Computed values

GGA-PBEsol gives RbPN2 (Fd-3m) a Poisson's ratio (Hill) of 0.230, a polycrystalline longitudinal sound velocity of 8.490 km/s, a polycrystalline transverse sound velocity of 5.026 km/s and a Debye temperature from elastic constants of 702.3 K.
GGA-PBEsol gives Ni₆Zn₂C (No. 225) a Poisson's ratio (Hill) of 0.320, a polycrystalline longitudinal sound velocity of 6.109 km/s, a polycrystalline transverse sound velocity of 3.145 km/s and a Debye temperature from elastic constants of 480.5 K.
HSEsol predicts that MgYPt₄ (No. 216) has a Poisson's ratio (Hill) of 0.339, a polycrystalline longitudinal sound velocity of 4.440 km/s, a polycrystalline transverse sound velocity of 2.191 km/s and a Debye temperature from elastic constants of 282.6 K.
GGA-PBEsol predicts that Sr₆TiO₈ (No. 225) has a Poisson's ratio (Hill) of 0.241, a polycrystalline longitudinal sound velocity of 6.179 km/s, a polycrystalline transverse sound velocity of 3.607 km/s and a Debye temperature from elastic constants of 467.4 K.
r²SCAN predicts that Hf3SiO8 (P-43m) has a Poisson's ratio (Hill) of 0.324, a polycrystalline longitudinal sound velocity of 6.544 km/s, a polycrystalline transverse sound velocity of 3.338 km/s and a Debye temperature from elastic constants of 511.9 K.
GGA-PBEsol gives MoIn₄ (No. 229) a Poisson's ratio (Hill) of 0.225, a polycrystalline longitudinal sound velocity of 4.513 km/s, a polycrystalline transverse sound velocity of 2.688 km/s and a Debye temperature from elastic constants of 302.3 K.
GGA-PBEsol predicts that TiCuRhGa (No. 216) has a Poisson's ratio (Hill) of 0.406.
PET-OMAD-S (machine-learned potential) predicts that MoIr3 (Pm-3m) has a Poisson's ratio (Hill) of 0.236, a polycrystalline longitudinal sound velocity of 5.661 km/s, a polycrystalline transverse sound velocity of 3.326 km/s and a Debye temperature from elastic constants of 453.1 K.
HSE predicts that HgYAuGa (No. 216) has a Poisson's ratio (Hill) of 0.404, a polycrystalline longitudinal sound velocity of 3.061 km/s, a polycrystalline transverse sound velocity of 1.228 km/s and a Debye temperature from elastic constants of 150.8 K.
r²SCAN predicts that fluorite CdF₂ (No. 225) has a Poisson's ratio (Hill) of 0.361, a polycrystalline longitudinal sound velocity of 5.048 km/s, a polycrystalline transverse sound velocity of 2.357 km/s and a Debye temperature from elastic constants of 334.7 K. As measured, CdF2 (Fm-3m) has a Poisson's ratio of 0.36 (fluorite, 295 K, Hill average of single-crystal constants, ultrasonic pulse), a longitudinal speed of sound of 4.829 km/s (fluorite, 295 K, Hill average of single-crystal constants, ultrasonic pulse), a transverse speed of sound of 2.274 km/s (fluorite, 295 K, Hill average of single-crystal constants, ultrasonic pulse) and a Debye temperature of 317 K (CaF2 type, 298 K, diffraction, X-ray Debye-Waller factors).
GGA-PBEsol predicts that Ta2PtPd (Cmmm) has a Poisson's ratio (Hill) of 0.313, a polycrystalline longitudinal sound velocity of 4.760 km/s, a polycrystalline transverse sound velocity of 2.484 km/s and a Debye temperature from elastic constants of 329.5 K.
LDA gives VRhGe (No. 216) a Poisson's ratio (Hill) of 0.355, a polycrystalline longitudinal sound velocity of 5.887 km/s, a polycrystalline transverse sound velocity of 2.793 km/s and a Debye temperature from elastic constants of 376.5 K.
GGA-PBEsol gives Ti₃NbN₄ (No. 221) a Poisson's ratio (Hill) of 0.229, a polycrystalline longitudinal sound velocity of 9.615 km/s, a polycrystalline transverse sound velocity of 5.702 km/s and a Debye temperature from elastic constants of 883.2 K.
B3PW91 predicts that cubic perovskite CsMgCl₃ has a Poisson's ratio (Hill) of 0.246, a polycrystalline longitudinal sound velocity of 4.226 km/s, a polycrystalline transverse sound velocity of 2.451 km/s and a Debye temperature from elastic constants of 271.3 K.
GGA-PBEsol gives AlB3N4 (P-43m) a Poisson's ratio (Hill) of 0.196, a Vickers hardness (empirical model) of 36.58 GPa, a polycrystalline longitudinal sound velocity of 13.64 km/s, a polycrystalline transverse sound velocity of 8.393 km/s and a Debye temperature from elastic constants of 1444 K.
GGA-PBEsol predicts that RhIn₂ (No. 225) has a Poisson's ratio (Hill) of 0.367, a polycrystalline longitudinal sound velocity of 4.114 km/s, a polycrystalline transverse sound velocity of 1.884 km/s and a Debye temperature from elastic constants of 230.2 K.
GGA-PBEsol gives Pd₇Ga (No. 225) a Poisson's ratio (Hill) of 0.371, a polycrystalline longitudinal sound velocity of 4.821 km/s, a polycrystalline transverse sound velocity of 2.181 km/s and a Debye temperature from elastic constants of 300.6 K.
GGA-PBEsol predicts that Hf₃MoC₄ (No. 221) has a Poisson's ratio (Hill) of 0.213, a polycrystalline longitudinal sound velocity of 6.659 km/s, a polycrystalline transverse sound velocity of 4.021 km/s and a Debye temperature from elastic constants of 584.1 K.
r²SCAN predicts that ZrS₂ (No. 227) has a Poisson's ratio (Hill) of 0.224, a polycrystalline longitudinal sound velocity of 4.840 km/s, a polycrystalline transverse sound velocity of 2.886 km/s and a Debye temperature from elastic constants of 330.5 K.
GGA-PBEsol predicts that NbRuMo2 (Imm2) has a Poisson's ratio (Hill) of 0.320, a polycrystalline longitudinal sound velocity of 6.239 km/s, a polycrystalline transverse sound velocity of 3.208 km/s and a Debye temperature from elastic constants of 430.1 K.
HSE12s predicts that Ca₄Ga₆O₁₃ (No. 217) has a Poisson's ratio (Hill) of 0.356, a polycrystalline longitudinal sound velocity of 6.211 km/s, a polycrystalline transverse sound velocity of 2.936 km/s and a Debye temperature from elastic constants of 393.1 K.
LDA gives Y₃GaN (No. 221) a Poisson's ratio (Hill) of 0.210, a polycrystalline longitudinal sound velocity of 5.911 km/s, a polycrystalline transverse sound velocity of 3.580 km/s and a Debye temperature from elastic constants of 433.1 K.
HSE predicts that TiRu₃C (No. 221) has a Poisson's ratio (Hill) of 0.233, a polycrystalline longitudinal sound velocity of 7.739 km/s, a polycrystalline transverse sound velocity of 4.565 km/s and a Debye temperature from elastic constants of 648.1 K.
r²SCAN predicts that Mg₂Sc₆C (No. 225) has a Poisson's ratio (Hill) of 0.280.